First-principles data

Within GW (G₀W₀@PBE), ordered Hg₀.₅Zn₀.₅S [#156] is found to have a calculated band gap Eg of 0.9 eV. Within PBE, Ga₆Ni₂Co₄Y [#71] is found to have a ΔEf of -0.4 eV per atom.